At the DFT (r2SCAN) level, LaOS (space group Cmce) shows a u_rms(La) along a at 298 K of 0.076 Å, a b-axis RMS displacement of La at 298 K of 0.072 Å, a root mean square atomic displacement (La, ∥ c, 298 K) of 0.072 Å, a u_rms(O) along a at 298 K of 0.095 Å, a b-axis RMS displacement of O at 298 K of 0.081 Å and a root mean square atomic displacement (O, ∥ c, 298 K) of 0.082 Å.
According to DFT (r2SCAN), Co₃Cs₂S₄ (space group Ibam) has a u_rms(Cs) along a at 298 K of 0.134 Å, a b-axis RMS displacement of Cs at 298 K of 0.132 Å, a root mean square atomic displacement (Cs, ∥ c, 298 K) of 0.139 Å, a u_rms(Co) along a at 298 K of 0.103 Å, a b-axis RMS displacement of Co at 298 K of 0.106 Å and a root mean square atomic displacement (Co, ∥ c, 298 K) of 0.112 Å.
At the DFT (r2SCAN) level, Zn₃(AsO₄)₂·4H₂O (space group P1̄) shows a u_rms(Zn) along a at 298 K of 0.102 Å, a b-axis RMS displacement of Zn at 298 K of 0.100 Å, a root mean square atomic displacement (Zn, ∥ c, 298 K) of 0.103 Å, a u_rms(H) along a at 298 K of 0.167 Å, a b-axis RMS displacement of H at 298 K of 0.186 Å and a root mean square atomic displacement (H, ∥ c, 298 K) of 0.166 Å.
At the r2SCAN+rVV10 level, Ba₃MgS₆U (space group R3̄c) shows a root mean square atomic displacement (S, ∥ c, 298 K) of 0.090 Å and a 298 K rms displacement ⟨u_⊥c²⟩^(1/2) of sulfur atoms of 0.098 Å.
At the DFT (r2SCAN) level, γ-BiB3O6 (space group P21/c) shows a u_rms(Bi) along a at 298 K of 0.071 Å, a b-axis RMS displacement of Bi at 298 K of 0.082 Å, a root mean square atomic displacement (Bi, ∥ c, 298 K) of 0.079 Å, a u_rms(B) along a at 298 K of 0.058 Å, a b-axis RMS displacement of B at 298 K of 0.061 Å and a root mean square atomic displacement (B, ∥ c, 298 K) of 0.062 Å.
According to r2SCAN+rVV10, Nb4SiTe4 (space group Pbam) has a u_rms(Nb) along a at 298 K of 0.080 Å, a b-axis RMS displacement of Nb at 298 K of 0.082 Å, a root mean square atomic displacement (Nb, ∥ c, 298 K) of 0.070 Å, a u_rms(Si) along a at 298 K of 0.080 Å, a b-axis RMS displacement of Si at 298 K of 0.080 Å and a root mean square atomic displacement (Si, ∥ c, 298 K) of 0.065 Å.
At the DFT (r2SCAN) level, HfSnO4 (space group Cmmm) shows a u_rms(Hf) along a at 298 K of 0.065 Å, a b-axis RMS displacement of Hf at 298 K of 0.057 Å, a root mean square atomic displacement (Hf, ∥ c, 298 K) of 0.049 Å, a u_rms(Sn) along a at 298 K of 0.054 Å, a b-axis RMS displacement of Sn at 298 K of 0.060 Å and a root mean square atomic displacement (Sn, ∥ c, 298 K) of 0.048 Å.
At the r2SCAN+U level, Ca₂Na₃O₆W (space group C2/m) shows a u_rms(W) along a at 298 K of 0.055 Å, a b-axis RMS displacement of W at 298 K of 0.057 Å, a root mean square atomic displacement (W, ∥ c, 298 K) of 0.066 Å, a u_rms(O) along a at 298 K of 0.076 Å, a b-axis RMS displacement of O at 298 K of 0.077 Å and a root mean square atomic displacement (O, ∥ c, 298 K) of 0.080 Å.